Computed values

According to HSE06 on r²SCAN geometries, an O atom (bonded to 2 In and 1 Ga; 2.94 Å from the defect) at an O vacancy holding one H (charge -1; as H on metal; the missing O was bonded to 2 In and 1 Ga; nearest metals Ga at 2.1 Å, Ga at 2.3 Å, In at 2.6 Å, In at 2.8 Å and In at 3.5 Å) in a-InGaZnO₄ (remark: such values missed their lab check; a learned potential made the glass; it may ionize in a larger cell; metals trap two of the electrons, and in HSE06 such forms are almost never as stable as charge +1) has a quadrupole coupling C_Q of ¹⁷O of 5.03 MHz.

At the HSE06 on r²SCAN geometries level, an O atom (bonded to 2 In, 1 Ga and 1 Zn; 3.96 Å from the defect) at interstitial H (charge -1; as a hydroxyl; nearest metals Zn at 2.4 Å, Zn at 2.5 Å, In at 2.6 Å, In at 2.8 Å and In at 3.0 Å) in amorphous InGaZnO_x (In/Ga/Zn molar ratio 2/1/1) (remark: such values missed their lab check; a learned potential made the glass; metals trap two of the electrons, and in HSE06 such forms are almost never as stable as charge +1) shows a quadrupole coupling C_Q of ¹⁷O of 1.64 MHz.